First-principles data

* Cs2PdC2 (P-3m1): HSE electronic permittivity 4.27, refractive index 2.07, birefringence 0.496, reflectance below the gap 0.121, electronic polarisability 18.4 Å³ per formula unit
* InGa4Sb5 (R3m), hole carriers: HSE06 + SOC Seebeck coefficient at 900 K (doping 1e+18 per cm³) -130 μV/K, Seebeck coefficient at 900 K (doping 1e+19 per cm³) 217 μV/K, Seebeck coefficient at 900 K (doping 1e+20 per cm³) 141 μV/K